DFT results

Formula, System, Functional, Remark, Result
"reaction NH3(a) → NH2(a) + H(a) on IrSi(011), Si termination, b < a < c axis convention", -, harmonic transition-state theory on r²SCAN+rVV10//rev-vdW-DF2, the same calculation in rev-vdW-DF2 missed its lab check on barriers, lg(k_fwd/s⁻¹) at 200 °C 6.1; lg(k_fwd/s⁻¹) at 300 °C 7.2; lg(k_fwd/s⁻¹) at 400 °C 8.0; log10 of the reverse reaction rate per site in s⁻¹ at unit coverages and 300 °C 4.9; common logarithm of the reaction probability per molecule striking the surface from the gas at 300 °C 0.0
amorphous gallium zinc oxide with an atomic Ga:Zn ratio of 5:1, "O atom (bonded to 2 Ga and 1 Zn; to 2 Ga and 2 Zn without the defect; 2.38 Å from the defect) at interstitial H (charge +1; as a hydroxyl; nearest metals Ga at 2.5 Å, Ga at 2.5 Å, Zn at 2.5 Å, Zn at 2.5 Å and Ga at 2.6 Å)", LAK on r²SCAN geometries, "such values missed their lab check; a learned potential made the glass; includes a lasting rearrangement of the glass; the sign means little, as η is near 1", ¹⁷O quadrupole coupling constant (C_Q) 3.91 MHz
"V_O near the a-SiO2/a-InGaZnO4 interface, model 2", "layer: amorphous InGaZnO4, distance from interface 1: 1.2 Å, bonded atoms: 1 In + 2 Zn, Fermi level: VBM of a-InGaZnO4, reference: O2 molecules", r2SCAN meta-GGA, one site in one model; the defect moves or rebonds away from this site; a nearby site is lower; not converged with the cell's size; a lower structure may be missing; not checked against measurements, defect formation energy in charge state +2 0.74 eV
"thermal ALD of RuSi on Ru/Si-terminated CsCl-type RuSi(110) from RuCl4, then SiH4, then H2", "doses: 10 Pa for 2 s then 100 Pa for 10 s then 100 Pa for 10 s, with 5 s purges", a mean-field microkinetic model on rev-vdW-DF2 (worse than guessing on published processes), "this model missed its lab check; growth from the precursor alone may be false; some by-products' volatility is assumed; self-limited growth, off the film's composition", net Ru atom uptake per ALD cycle at 100 °C 3.5 atoms/nm²; net Si atom uptake per ALD cycle at 100 °C 5.3 atoms/nm²; net Ru atom uptake per ALD cycle at 200 °C 7.7 atoms/nm²; net Si atom uptake per ALD cycle at 200 °C 12 atoms/nm²